Computed values

According to r2SCAN, an K atom dissolved interstitially in amorphous Sc2O3 (charge +1, mean over cells) (remark: a learned potential made the glass) has a QTAIM charge of K at the start of migration of 0.80 e, a net spin moment at the start of migration of 0.0 μB, a distance from K to its nearest atom at the start of migration of 2.44 angstrom and a strain energy of the glass in the initial state of migration of 1.04 eV.